Task: estimate the PBEsol on HSE06 geometries result for interstitial Ta (Ta_i) in baddeleyite-type hafnium oxide (charge +2, spin 1/2, about C1 symmetry, nucleus: O with 1 Ta at 2.12 Å and 4 Hf at 2.13 to 2.44 Å, 2.12 Å from the atom with the most spin).
Answer: isotropic ¹⁷O hyperfine coupling a -4.99 MHz, axial ¹⁷O hyperfine coupling b (A∥ = a + 2b) -2.73 MHz and net spin on the atom (in its Voronoi cell) 0.027 electrons

Task: estimate the DD-PBE0 on HSE06 geometries result for C on Al's site next to a vacancy of Al in alpha-Al2O3 (R-3c) (charge +3, spin 5/2, about C1 symmetry, nucleus: O with 3 Al at 1.86 to 1.94 Å, 4.12 Å from the atom with the most spin, mean of 2 alike).
Answer: isotropic ¹⁷O hyperfine coupling a -10.8 MHz, axial ¹⁷O hyperfine coupling b (A∥ = a + 2b) -25.1 MHz, quadrupole coupling eQVzz/h of ¹⁷O -13.8 MHz and net spin on the atom (in its Voronoi cell) 0.813 electrons

Task: estimate the PBEsol on HSE06 geometries result for S on O's site in alpha-quartz SiO2 (P3221) (charge +1, spin 1/2, about C1 symmetry, nucleus: O with 2 Si at 1.62 Å, 2.93 Å from the atom with the most spin).
Answer: isotropic ¹⁷O hyperfine coupling a -8.67 MHz, axial ¹⁷O hyperfine coupling b (A∥ = a + 2b) -5.54 MHz, quadrupole coupling eQVzz/h of ¹⁷O -4.89 MHz and net spin on the atom (in its Voronoi cell) 0.035 electrons

Q: What does HSE06 hybrid DFT give for an O vacancy (V_O) in monoclinic zirconia (charge +1, spin 1/2, on the O site with 3 Zr at a mean 2.09 Å, about C1 symmetry, nucleus: O with 4 Zr at 2.13 to 2.31 Å, 6.09 Å from the atom with the most spin)?
A: The isotropic ¹⁷O hyperfine coupling a is -12.6 MHz, the axial ¹⁷O hyperfine coupling b (A∥ = a + 2b) is -1.34 MHz, the quadrupole coupling eQVzz/h of ¹⁷O is -0.98 MHz, the field-gradient asymmetry η is 0.46, the net spin on the atom (in its Voronoi cell) is 0.010 electrons and the net s spin on the atom (in its PAW sphere) is 0.001 electrons.